compound & space group & case & method & remark & result \\
\hline
orthorhombic Mg2CoRhSi & #26 & - & DFT-r2SCAN & - & electronic density of states near the Fermi level (within about 0.4 eV) 0.468 states/eV per atom; Mg2Co2Si–Mg2Rh2Si mixing energy (P4/mbm endmembers as reference) 0.476 meV per atom \\
monoclinic Ca2MgRuO6 & #12 & neutral magnesium-on-ruthenium antisite defect, 40-atom cell & DFT-r2SCAN & doubtful: the average over energy may be far from the value at the Fermi level itself, and can even change the other way & electronic density of states near the Fermi level (within about 0.4 eV) 0.354 states/eV per atom; DOS spin polarization near EF 56.79 % \\
Sr3Ir4Ga4 & I-42m & Sn substituting for Ga, 1 in 12 & DFT-HSE06 & - & electronic density of states near the Fermi level (within about 0.4 eV) 0.448 states/eV per atom \\
rhombohedral Hf2GaAl3 & #166 & neutral aluminum-on-hafnium antisite defect, 24-atom cell & r2SCAN+SOC & - & electronic density of states near the Fermi level (within about 0.4 eV) 0.348 states/eV per atom \\
monoclinic Sr3Au2Sn2 & #12 & - & HISS & - & electronic density of states near the Fermi level (within about 0.4 eV) 0.360 states/eV per atom \\
monoclinic Li2MnZrSe4 & #10 & - & vdW-DF2 & not the ground state & electronic density of states near the Fermi level (within about 0.4 eV) 0.180 states/eV per atom; DOS spin polarization near EF 47.58 %; highest spin magnetic moment among all atomic sites 4.323 μ_B \\
tetragonal VPt12Au3 & #123 & neutral missing platinum atom (site 1 of 5), 32-atom cell & r2SCAN+SOC & - & electronic density of states near the Fermi level (within about 0.4 eV) 0.940 states/eV per atom \\
rhombohedral Mg2Pd3Sn2 & #160 & cadmium on the palladium site (site 2 of 3), 1 in 12 & SCAN & - & electronic density of states near the Fermi level (within about 0.4 eV) 0.363 states/eV per atom \\
tetragonal MoPd6Al & #123 & lead on the molybdenum site, 1 in 4 & DFT-PBEsol & - & electronic density of states near the Fermi level (within about 0.4 eV) 0.631 states/eV per atom; total spin magnetic moment of the cell 0.000 μ_B; highest spin magnetic moment among all atomic sites 0.000 μ_B; DOS spin polarization near EF 10.45 % \\
tetragonal SrGa6 & #123 & neutral boron interstitial, 28-atom cell & rMS-RPBEl & - & electronic density of states near the Fermi level (within about 0.4 eV) 0.308 states/eV per atom \\
ScCuSnSe2Te & Cmcm & Tl substituting for Sn, 1 in 6 & DFT-PBEsol & - & electronic density of states near the Fermi level (within about 0.4 eV) 0.178 states/eV per atom \\
RhCu5Al6 & Cmmm & - & HISS & - & electronic density of states near the Fermi level (within about 0.4 eV) 0.134 states/eV per atom \\
hexagonal MgY2N & #194 & nickel on the magnesium site, 1 in 8 & DFT-HSE06 & - & electronic density of states near the Fermi level (within about 0.4 eV) 0.666 states/eV per atom \\
rhombohedral YNiCuZn & #160 & neutral nickel-on-yttrium antisite defect, 32-atom cell & TM & - & electronic density of states near the Fermi level (within about 0.4 eV) 0.605 states/eV per atom \\
A15 V3Pd & - & rhenium on the vanadium site, 1 in 24 & DFT-HSE06 & - & electronic density of states near the Fermi level (within about 0.4 eV) 0.808 states/eV per atom \\
MnCo3Ga2 & P-3m1 & - & DFT-PBEsol & - & electronic density of states near the Fermi level (within about 0.4 eV) 0.653 states/eV per atom; DOS spin polarization near EF 40.61 %; highest spin magnetic moment among all atomic sites 2.770 μ_B \\